DFT results

r2SCAN gives Ca2Pd3In5 in Cmc21 a nearest-neighbour bond length d(Pd–In) of 2.72 angstrom and a nearest-neighbour bond length d(Ca–Pd) of 2.89 angstrom. r2SCAN gives cubic GaRbFr2F6 in Fm-3m a nearest-neighbour bond length d(Ga–F) of 1.91 angstrom, a nearest-neighbour bond length d(Rb–F) of 2.71 angstrom and a nearest-neighbour bond length d(Fr–F) of 3.29 angstrom. r2SCAN predicts that trigonal Rh2CaP2 in P-3m1 has a nearest-neighbour bond length d(Rh–P) of 2.32 angstrom and a nearest-neighbour bond length d(Ca–P) of 2.94 angstrom. r2SCAN gives tetragonal SnGa3Pt4Sr2 in P-4m2 a nearest-neighbour bond length d(Pt–Ga) of 2.51 angstrom, a nearest-neighbour bond length d(Pt–Sn) of 2.65 angstrom and a nearest-neighbour bond length d(Sr–Pt) of 3.32 angstrom.